Computed values

* the gas-phase dissociation As(NEtMe)2(OH)⁻ → As(NEtMe)(OH) + NEtMe⁻: ωB97M-V//ωB97X-D3(BJ) (remark: not checked against measurements; the ion is at best metastable) dissociation energy at 0 K 1.32 eV